Calculated properties

GGA-PBEsol predicts that Rh_Nb in bcc columbium (remark: this method makes the host too soft in shear; this method missed its lab check) has a dE_f/dε for biaxial strain in the (110) plane, tension positive of 29 meV/% and a strain derivative of the defect formation energy under uniaxial tension along [100] of 18 meV/%.